DFT results

Calculations on chalcopyrite-type CuPN2 with r2SCAN (remark: signs depend on the cell's orientation) yield an electro-optic tensor element r41 of -1.41 pm/V and an electro-optic tensor element r63 of -1.16 pm/V.
Calculations on Zn2Ge2AsP3 [C2, No. 5] with r2SCAN (remark: signs depend on the cell's orientation) yield an electro-optic tensor element r12 of -2.22 pm/V, an electro-optic tensor element r61 of -2.19 pm/V, an electro-optic tensor element r32 of 2.11 pm/V, an electro-optic tensor element r43 of 2.08 pm/V, an electro-optic tensor element r41 of 1.87 pm/V and an electro-optic tensor element r52 of 1.82 pm/V.